Simulation summary

At the HSE06 with spin-orbit coupling level, TlBiTe2 (R-3m) shows a HSE06+SOC band gap of 0.06 eV, an E_inv (HSE06, negative for inverted bands) of -0.29 eV and a topologically nontrivial band gap calculated with HSE06 of 0.00 eV.

At the HSE06 with spin-orbit coupling level, KPb (R-3m) shows a HSE06+SOC band gap of 0.12 eV, an E_inv (HSE06, negative for inverted bands) of -2.67 eV and a topologically nontrivial band gap calculated with HSE06 of 0.00 eV.

At the HSE06 with spin-orbit coupling level, K2BaPb (Pmmn) shows a HSE06+SOC band gap of 0.00 eV, an E_inv (HSE06, negative for inverted bands) of 0.01 eV and a topologically nontrivial band gap calculated with HSE06 of 0.00 eV.

According to HSE06 with spin-orbit coupling, CsHgAs (P63/mmc) has a HSE06+SOC band gap of 0.19 eV and a topologically nontrivial band gap calculated with HSE06 of 0.19 eV.

According to HSE06 with spin-orbit coupling, RbCdSb (P63/mmc) has a HSE06+SOC band gap of 0.53 eV and an E_inv (HSE06, negative for inverted bands) of 0.53 eV.